DFT results

Task: estimate the DFT-r2SCAN result for GaCd3Pd8 [P1].
Answer: E_f -0.42 eV atom⁻¹

Q: What does DFT-HSE06 give for Pb5Se2Te3 [I4/mmm] (remark: doubtful: it includes the strain energy of another functional's geometry)?
A: The E_f is -0.50 eV atom⁻¹.

Q: What does DFT-r2SCAN give for Al5PtRh4 [P4/mmm]?
A: The E_f is -1.12 eV atom⁻¹.

Task: estimate the SevenNet-0+D3(BJ) (machine-learned potential) result for Zn5S4Se [I-4].
Answer: E_f -0.83 eV atom⁻¹

Task: estimate the SevenNet-0+D3(BJ) (machine-learned potential) result for Mg2SiO4 [P-3m1].
Answer: E_f -2.88 eV atom⁻¹
When Mg2SiO4 (orthorhombic, Pnma) is measured, the formation enthalpy is -2172 kJ/mol (298 K).

Q: What does DFT-PBEsol give for GaFe4W2V [Pmmm]?
A: The E_f is -0.03 eV atom⁻¹.

Task: estimate the DFT-HSE06 result for B19 TiPd [Pmma] (remark: doubtful: it includes the strain energy of another functional's geometry).
Answer: E_f -0.60 eV atom⁻¹

Task: estimate the mBEEF result for Cs2HgF6 [Fm-3m] (remark: doubtful: it includes the strain energy of another functional's geometry).
Answer: E_f -1.93 eV atom⁻¹

Q: What does PET-MAD-S 1.6 (machine-learned potential) give for TcTlCsFCl5 [Imm2]?
A: The E_f is -1.46 eV atom⁻¹.

Q: What does DFT-HSE06 give for TiRhPtAu [I-4m2] (remark: doubtful: it includes the strain energy of another functional's geometry)?
A: The E_f is -0.71 eV atom⁻¹.

Task: estimate the DFT-r2SCAN result for RuNi5Co2Ge2Si6 [P1].
Answer: E_f -0.35 eV atom⁻¹

Q: What does rVV10 give for Hf4Ni4Bi3Sb [Fmm2]?
A: The E_f is -0.36 eV atom⁻¹.